DFT results

an extra Ir atom in amorphous ZrSiO4 (charge 0, mean over cells' lowest sites) was studied in DFT (r2SCAN) (remark: this method missed its lab check; a learned potential made the glass), where its dNN of Ir equals 1.99 Å.
an added Ir atom in a-WO3 (charge +1, mean over cells' lowest sites) was studied in DFT (r2SCAN) (remark: this method missed its lab check; a learned potential made the glass; charge or spin leaves the guest in some cells; an electronic state is unsure), where its dNN of Ir equals 1.93 Å.
an interstitial Ir atom in hydrogenated amorphous carbon (a-C:H) containing 36 at.% H (charge 0, mean over cells' lowest sites) was studied in DFT (r2SCAN) (remark: this method missed its lab check; the glass is a bond-switching model; charge or spin leaves the guest in some cells), where its dNN of Ir equals 1.79 Å.
an extra Ir atom in amorphous Zr2Al2O7 (charge +1, mean over cells' lowest sites) was studied in DFT (r2SCAN) (remark: this method missed its lab check; a learned potential made the glass), where its dNN of Ir equals 2.04 Å.